monoclinic Ca$_2$LaBiO$_6$ in C2/m by HSE06 => theoretical smallest direct gap 3.284 eV